When Ba2Pd4BiAs3 in I4mm, tetragonal is calculated with rVV10 (remark: doubtful: it includes the strain energy of another functional's geometry), the excess enthalpy over a mechanical mixture of P4/mmm BaPd2As2 and P4/mmm BaPd2Bi2 is 20.19 meV atom⁻¹.